Within r²SCAN, monoclinic SrY2PtO6 in P21/c is found to have a formation enthalpy of -2.7 eV per atom.
monoclinic Mg3CuIn in C2/m was studied in r²SCAN, where its g(E_F) equals 0.31 per eV per atom.
orthorhombic WRhIr2 in Ama2 was studied in r²SCAN, where its real part ε_1 of the complex permittivity for 633 nm light equals 20 and its imaginary permittivity ε″ at 633 nm equals 35.
monoclinic Ag2CuRhO4 in P2/m was studied in r2SCAN+U, where its average volume per atom equals 13 A^3/atom.
monoclinic C2H6FeO6 in P21/c was studied in r2SCAN+U+rVV10, where its elastic stiffness constant C46 equals -2.1 GPa.
Within r²SCAN, tetragonal Ca2RhAg in P4/mmm is found to have an ε_2^inter(3 eV) of 4.1 and an ε_2^inter(5 eV) of 5.0.
Within r²SCAN, CaZr2TeO8 in Cmmm is found to have an a-axis hole mass m_h,a of 2.1 m₀, a hole effective mass along the c axis of 2.5 m₀ and an effective mass of holes in the b direction of 2.8 m₀.
Within r²SCAN, triclinic SrRuF6 in P-1 is found to have an n-type DOS effective mass of 3.5 m₀, an effective density of states in the conduction band at room temperature of 1.6e+20 cm⁻³, an energy offset of the next same-spin conduction band of 0.09 eV, an energy separation to the opposite-spin conduction band minimum of 1.87 eV, a hole eff. mass of 31 m₀ and an effective hole mass for density of states calculations of 15 m₀.
Within r2SCAN+rVV10, tetragonal La2YP2 in P4/mbm (remark: metallic, and in good metals electrons carry most of the heat) is found to have a Pugh's ratio B/G of 1.75, a P-wave velocity V_P of 4.84 km s⁻¹, a S-wave velocity V_S of 2.76 km s⁻¹, an average elastic wave velocity v_m of 3.07 km s⁻¹, a θ_Debye of 311 K and a κ_L,min of 0.67 W/(m·K).
Within r2SCAN+rVV10 shifted to the HSE06 gap, C18H22Cl4N10O3Re2 in C2/m is found to have a refractive index for 589 nm light polarised at an angle of 40° to the a-axis of 1.78, an index of refraction along b at a wavelength of 589 nm of 1.81 and a n (λ = 589 nm, E at 34° to c) of 1.89.
The 193Ir Mössbauer spectrum of Sc5Co2IrIn2 in P4/mbm was studied in r²SCAN, where its Ir IS vs. Ir metal equals 2.05 mm/s.
hexagonal Sc6RhAs2 in P-62m was studied in r²SCAN, where its formation enthalpy equals -1.0 eV per atom.
orthorhombic Mn2ZrWO8 in Cmmm was studied in r2SCAN with spin–orbit coupling, where its magnetic anisotropy energy density equals 1.68 MJ/m³ and its E_MCA equals 0.73 meV per magnetic atom.
triclinic Li5Ni3Sn2O10 in P-1 was studied in r2SCAN+U, where its net magnetization equals 0.2 Bohr magnetons per atom.
Within r2SCAN+U, monoclinic CsMn(PO4)2 in C2/m is found to have a distance between the nearest phosphorus and oxygen atoms of 1.50 Å, a distance between the nearest manganese and oxygen atoms of 1.85 Å and a distance between the nearest cesium and oxygen atoms of 3.10 Å.
orthorhombic BaIrZn3 in Imma was studied in r²SCAN, where its theoretical energy gap including spin-orbit interaction equals 0.00 eV.